Task: estimate the r2SCAN+U result for Cu3O4 (copper oxide) (P4/mnc, tetragonal).
Answer: magnetic moment per atom 0.0 μ_B/atom

Task: estimate the r2SCAN+rVV10 result for ZnTe2 (zinc telluride) (Pa-3, cubic).
Answer: magnetic moment per atom 0.0 μ_B/atom

Task: estimate the r2SCAN+U result for Ba2UO5 (barium uranium oxide) (Pnma, orthorhombic).
Answer: magnetic moment per atom 0.0 μ_B/atom

Q: What does r2SCAN give for Ba2VMoO6 (Fm-3m)?
A: The magnetic moment per atom is 0.0 μ_B/atom.

Q: What does r2SCAN give for CaBiTiNbO6 (R3)?
A: The magnetic moment per atom is 0.0 μ_B/atom.

Q: What does r2SCAN give for intermetallic CaCu2 (P63/mmc, hexagonal)?
A: The magnetic moment per atom is 0.0 μ_B/atom.

Task: estimate the optB86b-vdW result for Y2Te3 (yttrium telluride) (P-4m2, tetragonal).
Answer: magnetic moment per atom 0.0 μ_B/atom

Task: estimate the r2SCANh result for LaNF2 (Immm, orthorhombic).
Answer: magnetic moment per atom 0.0 μ_B/atom

Q: What does r2SCAN+rVV10 give for VTe2 (C2/m) (remark: the magnetic order is undecided)?
A: The magnetic moment per atom is 0.4 μ_B/atom.

Task: estimate the r2SCAN result for Cu2Sc2O2SeS (P4mm, tetragonal).
Answer: magnetic moment per atom 0.0 μ_B/atom

Task: estimate the r2SCAN+rVV10 result for K3Mo2O7 (potassium molybdenum oxide) (I4/mmm, tetragonal).
Answer: magnetic moment per atom 0.0 μ_B/atom

Task: estimate the r2SCAN result for Mg2TaN3 (Cmc21).
Answer: magnetic moment per atom 0.0 μ_B/atom

Q: What does r2SCAN give for Sc7O2N5 (R-3m, rhombohedral)?
A: The magnetic moment per atom is 0.0 μ_B/atom.

Q: What does r2SCAN+rVV10 give for Te3Se4 (C2/c)?
A: The magnetic moment per atom is 0.0 μ_B/atom.

Task: estimate the r2SCAN+rVV10 result for GaAlGeSiAs2 (P3m1, trigonal).
Answer: magnetic moment per atom 0.0 μ_B/atom

Q: What does r2SCAN give for Ag2ZnSnS4 (silver zinc tin sulfide) (Pmn21, orthorhombic)?
A: The magnetic moment per atom is 0.0 μ_B/atom.

Q: What does r2SCAN give for AgScSe2 (silver scandium selenide) (P3m1, trigonal)?
A: The magnetic moment per atom is 0.0 μ_B/atom.

Task: estimate the r2SCAN result for Rb2WO2F4 (P-1).
Answer: magnetic moment per atom 0.0 μ_B/atom

Q: What does PBEsol give for YOs2Ge2 (yttrium osmium germanide) (I4/mmm, tetragonal)?
A: The magnetic moment per atom is 0.0 μ_B/atom.

Task: estimate the optB86b-vdW result for Pd3Se4 (palladium selenide) (Fd-3m, cubic).
Answer: magnetic moment per atom 0.0 μ_B/atom

Task: estimate the r2SCAN+rVV10 result for Ba2Nb5O9 (barium niobium oxide) (P4/mmm, tetragonal).
Answer: magnetic moment per atom 0.0 μ_B/atom

Q: What does r2SCAN give for Ga2Al4S9 (Cc)?
A: The magnetic moment per atom is 0.0 μ_B/atom.

Task: estimate the r2SCAN result for ScNi2B2C (Cmcm, orthorhombic).
Answer: magnetic moment per atom 0.0 μ_B/atom

Q: What does r2SCAN give for SiO2 (P6/mcc, hexagonal)?
A: The magnetic moment per atom is 0.0 μ_B/atom.